DFT results

Within RPBE on r2SCAN geometries, solute Y atoms in TaN (No. 187) (chemical potentials bounded by the elemental phases or spontaneous vacancy formation, competing compounds not considered) (remark: the same calculation in r2SCAN missed its lab check) is found to have a Q (V_Ta mechanism, equilibrium, Ta-rich, from the most stable site) of 5.86 eV and an equilibrium activation energy for diffusion by the Ta vacancy mechanism, relative to its most stable site (N-rich limit) of 3.98 eV.

a parallel GaSe-type AlSe/SnS2 heterobilayer (AlSe on top) in AbC/BccB stacking (atomic planes listed from the bottom, A/B/C for anions, layers strained to share one in-plane unit cell) was studied in DFT-LDA (remark: not checked against measurements), where its energy relative to AbC AbbA stacking equals 1.08 meV per unit cell, its interlayer spacing d (between the facing atomic planes) equals 2.988 Å, its electrostatic potential step Δφ across the slab (vacuum above minus below) equals 153.0 mV, its interlayer shear phonon frequency with the layers treated as rigid equals 18.1 cm⁻¹ and its layer-breathing mode (LBM) frequency for rigid layers equals 33.2 cm⁻¹.

Within DD-PBE0 on HSE06 geometries, C on Si's site next to Ti on Si's site in β-Si3N4 (P63/m) (charge -1, spin 1/2, about Cs symmetry, nucleus: N with 2 Si at 1.67 to 1.68 Å and 1 Ti at 1.93 Å, 1.93 Å from the atom with the most spin, mean of 2 alike) is found to have a ¹⁴N isotropic hyperfine coupling constant of -3.73 MHz, a ¹⁴N dipolar HFCC A_dip (A∥ = A_iso + 2A_dip) of -0.53 MHz, a ¹⁴N nuclear quadrupole coupling constant of 1.38 MHz and a spin density integrated over the atom's Voronoi cell of 0.006 electrons.

Cleavage along a (111) plane decorated with H interstitials in Cu (No. 225) (Γ_H = 2.01 nm⁻² (1 per 9 primitive 2D cells), cell charge q = 0, cleaved between atomic planes spaced by 2.06 Å) was studied in PBEsol on rescaled r2SCAN geometries (remark: not checked against measurements), where its change in unrelaxed cleavage energy per H atom with respect to the pristine crystal equals -0.57 eV, its σ_max of the rigid traction–separation curve (estimated at the r²SCAN peak position) equals 22.9 GPa and its relative change in cohesive strength vs. the pure crystal (estimated at the r2SCAN peak-stress separation) equals -3.4 %.

Within ωB97M-V/SMD//B3LYP-D4, the aqueous cleavage of the Si-O bond of Si(OH)2-O in the ring Si(OH)2O(SiH2O)3 (a cluster model of SiO2) by HF with H3PO4 (1 M pre-complexed etchant, +3 explicit H2O, associative route) (remark: this method missed its lab check) is found to have a gas-phase ΔEel part of the activation Gibbs energy at 25 °C of -20.7 kJ/mol, a continuum solvation contribution to the Gibbs energy of activation at 25 °C of 0.0 kJ/mol, a zero-point vibrational energy (ZPVE) contribution to the Gibbs energy of activation at 25 °C of 12.7 kJ/mol, a thermal enthalpy part of the Gibbs energy barrier at 25 °C of -3.4 kJ/mol and an entropic contribution (−TΔS‡) to the Gibbs free energy of activation at 25 °C of 67.8 kJ/mol.

Within PBEsol on HSE06 geometries, an N dangling bond (backed by three Ga) (charge +1; 0.9 Å into the GaN from the interface at the N face (000-1) of GaN; nearest its centre are N at 0.0 Å, O at 1.5 Å and Ga at 1.9 Å) in a stack of HfO2 on GaN(0001) (remark: atoms' shifts narrowly missed their lab check; one small model of the interface; the defect has rebonded away from its first site) is found to have a defect-induced initial-state ΔEB(Ga 2p) for one atom at a distance of 3.2 Å from the defect center of 0.11 eV, a defect-induced N 1s XPS binding energy shift in the initial-state approximation, averaged over the 2 atoms forming the lower-valued of 2 sets located 3.3 Å from the center of the defect of 0.07 eV, a defect-induced initial-state N 1s binding-energy shift for one atom 3.3 Å from the defect center (higher-valued of 2 site types at that distance) of 0.16 eV and a defect-induced initial-state ΔEB(Hf 4f) for one atom at a distance of 3.4 Å from the defect center of 0.17 eV.

Within HSE06 on r2SCAN geometries, a Zn atom (bonded to 4 O; to 5 O without the defect; 3.64 Å from the defect) at interstitial H (charge -1; as H on metal; nearest metals Zn at 1.7 Å, Zn at 1.8 Å, Zn at 1.9 Å, Ga at 3.5 Å and In at 3.5 Å) in amorphous indium gallium zinc oxide with an atomic ratio of In:Ga:Zn = 2:1:3 (remark: such values missed their lab check; a learned potential made the glass; usually not the lowest form at this charge; includes a lasting rearrangement of the glass) is found to have a ⁶⁷Zn quadrupole coupling C_Q (eQV_zz/h) of -22.7 MHz.

Within TASK, a regular Si atom (as a self-trapping site) near the interface of SiO2 on Si(001) (model 2) (interface 2, depth 2.2 Å into a-SiO2, 4 oxygen neighbors) (remark: one site in one model; shallow levels aren't counted) is found to have a charge state stable for all Fermi levels in the Si band gap of 0.00 e.

Within LAK on r2SCAN geometries, an O atom (bonded to 2 In and 1 Ga; 3.77 Å from the defect) at an O vacancy (charge +2; the missing O was bonded to 2 Ga; nearest metals Ga at 2.2 Å, Ga at 2.7 Å, Ga at 2.9 Å, In at 3.4 Å and In at 3.5 Å) in In-Ga-O in the amorphous phase (In:Ga at. ratio 1:2) (remark: such values missed their lab check; a learned potential made the glass) is found to have a ¹⁷O C_Q of 4.86 MHz.

Within r2SCAN+rVV10 on r2SCAN geometries, one impact of a neutral 35 eV Ar atom on monolayer of WSe2 (incident along the normal, on a line that passes 0.51 Å from Se at the top and 1.48 Å from W 1.7 Å below the top, slab at 0 K, at the moment of the greatest force on the projectile) (remark: not checked against measurements; one trajectory, not a mean) is found to have a potential energy relative to the slab at rest and the projectile at infinity of 21.25 eV.

An O atom (bonded to 4 In; 2.86 Å from the defect) at interstitial H (charge -1; as H on metal; nearest metals In at 1.8 Å, In at 2.1 Å, In at 2.8 Å, In at 2.9 Å and In at 3.5 Å) in In-Ga-O in the amorphous phase (In:Ga at. ratio 3:1) was studied in LAK on r2SCAN geometries (remark: such values missed their lab check; a learned potential made the glass; usually not the lowest form at this charge), where its ¹⁷O C_Q equals 1.70 MHz.

An ordered monolayer of the sulfonic acid C18H38O3S (R-SO3H → RSO3* + H*, R = octadecyl, H* on a surface anion) on bare rutile SnO2(110) (4.66 molecules per nm², 2 per cell) was studied in rev-vdW-DF2 (remark: this kind of calculation missed its lab check; sensitive to the slab's thickness; not every molecule is bonded to the surface), where its SAM thickness (uncoated surface's top atom to molecules' top atom, H atoms excluded) equals 20.9 Å.